Simulation summary

crystal & system & theory & result \\
\hline
first transition state in the aqueous cleavage of the Si-O bond of Si(OH)2F-OSi(OH)3 (a cluster model of SiO2) by H2O2 (keeping its O-O bond) & 3 further explicit waters, etchant at 1 mol/L, associative path; at this point: Si-O forms and H transfer & B3LYP-D4/C-PCM & Si-O distance (bond to the leaving group) 1.659 Å; magnitude of the imaginary frequency 491 cm-1; Si-O distance (forming bond) 1.948 Å; angle between the forming bond and the bond to the leaving group 85 degrees \\
second transition state for Si–O bond cleavage in SiF$_{3}$-OSi(OH)$_{3}$ (SiO$_{2}$ cluster model) by NH$_{3}$ in aqueous solution & 3 further explicit waters, etchant at 1 mol/L, associative path; at this point: Si-O forms & B3LYP-D4/C-PCM & Si-O distance (bond to the leaving group) 1.669 Å; magnitude of the imaginary frequency 86 cm-1; Si-O distance (forming bond) 2.709 Å; angle between the forming bond and the bond to the leaving group 77 degrees \\
second transition state in the aqueous cleavage of the Si-O bond of Si((CH2)3NH2)(OH)2-OSiH3 (a cluster model of a low-k film or a silane's monolayer) by HF2⁻ & 3 further explicit waters, etchant at 1 mol/L, associative path; at this point: Si-O breaks & B3LYP-D4/C-PCM & Si-O distance (bond to the leaving group) 2.314 Å; magnitude of the imaginary frequency 168 cm-1 \\
the reactant complex of the gas-phase reaction Si(CH3)3(OCH3) + Si(OH)(OSiH3)3 → Si(CH3)3(OSi(OSiH3)3) + CH3OH & singlet; second reactant: a molecular model of a lone silanol; surface modeled: silica & ωB97X-D3(BJ) & Si-O distance (bond that the reaction breaks) 1.68 Å; Si-O Mayer bond order (bond that the reaction breaks) 0.98; H-O distance (bond that the reaction breaks) 0.98 Å; H-O Mayer bond order (bond that the reaction breaks) 0.90; Si-O distance (bond that the reaction forms) 3.79 Å; Si-O Mayer bond order (bond that the reaction forms) 0.00 \\
the first transition state in the aqueous cleavage of the Si-O bond of SiF3-OSO2OH (a cluster model of SiO2 in sulfuric acid) by H3PO4 & 3 further explicit waters, etchant at 1 mol/L, associative path; at this point: Si-O forms & B3LYP-D4/C-PCM & Si-O distance (bond to the leaving group) 1.635 Å; magnitude of the imaginary frequency 156 cm-1; Si-O distance (forming bond) 2.285 Å; angle between the forming bond and the bond to the leaving group 82 degrees \\
first intermediate in the aqueous cleavage of the Si-O bond of Si(OH)3-OSi(OH)3 (a cluster model of SiO2) by HF with HCl & 3 further explicit waters, etchant at 1 mol/L, its parts already together, associative path; at this point: adduct & B3LYP-D4/C-PCM & Si-O distance (bond to the leaving group) 1.711 Å; Si-F distance (new bond) 1.741 Å; angle between the new bond and the bond to the leaving group 177 degrees \\
first transition state in the aqueous cleavage of the Si-O bond of Si(OH)3-OH by HF with H3PO4 & 3 further explicit waters, etchant at 1 mol/L, its parts already together, associative path; at this point: Si-F forms and H transfer & B3LYP-D4/C-PCM & Si-O distance (bond to the leaving group) 1.642 Å; magnitude of the imaginary frequency 189 cm-1; Si-F distance (forming bond) 2.218 Å; angle between the forming bond and the bond to the leaving group 82 degrees \\
intermediate in the aqueous cleavage of the Si-O bond of Si(OH)F2-OH by water & 3 further explicit waters, in pure water, associative path; at this point: adduct & B3LYP-D4/C-PCM & Si-O distance (bond to the leaving group) 1.655 Å \\